compound; symmetry; method; formation energy per atom [eV atom⁻¹]
Na3Ce2AgSe6; C2/m; r2SCAN+rVV10; -1.5
monoclinic C₃H₉ClOPdS; #14; r2SCAN+rVV10; -0.3
cubic PdCu₂Ag; #225; r2SCAN; 0.0
tetragonal MgHf₂Co₂Ir₂Al; #115; r2SCAN; -0.7
ZrPt3; P63/mmc; r2SCAN; -1.1
tetragonal SrPdPtAl₂; #129; r2SCAN; -0.9
Sr3CaSb2; Ibam; r2SCAN+rVV10; -1.0
monoclinic Cr₄P₃; #12; r2SCAN; -0.5
tetragonal MgInGa₂; #123; r2SCAN; 0.0
monoclinic C₅H₆ClN₃O; #14; r2SCAN+rVV10; -0.2
rhombohedral CuCoO₃; #148; r2SCAN+U; -0.8
monoclinic SrF₄; #12; r2SCAN; -2.5
Ca2Ti6O11N2; Cm; r2SCAN; -3.0
monoclinic BaSbSe₃; #14; r2SCAN+rVV10; -1.1
Sr6Br7Cl5; Amm2; r2SCAN+rVV10; -2.6
trigonal Ti₂CTe₂; #164; r2SCAN+rVV10; -0.8
WRu4Ga3; R-3m; r2SCAN; -0.3
orthorhombic La₂CuAg₃; #69; r2SCAN; -0.2
tetragonal RhAg₄Zn₅; #123; r2SCAN; -0.1
tetragonal CaAg₄Ga₂; #136; r2SCAN; -0.2
tetragonal La₃Ag₄P₄O₂; #139; r2SCAN; -1.4
tetragonal GdAuTe₂; #113; r2SCAN+rVV10; -1.0
La4Rh7Ga6; Im-3m; r2SCAN; -0.8
orthorhombic Rb₂Tl₂Cl₅; #46; r2SCAN+rVV10; -1.6
MgPt2Zn6; C2/m; r2SCAN; -0.4
tetragonal Rb₂RhCl₂F₄; #139; r2SCAN; -2.1
tetragonal Al₂GeTe₄; #82; r2SCAN+rVV10; -0.3
monoclinic Rb₂Nd₂PaSe₆; #12; r2SCAN+rVV10; -1.9
rhombohedral LaFe₃; #166; r2SCAN; 0.2
tetragonal La₂IrPt₃Sb₄; #115; r2SCAN; -0.9
monoclinic Na₂Cu₂TiTe₄; #12; r2SCAN+rVV10; -0.7
C16H4F10N4; P-1; r2SCAN+rVV10; -0.6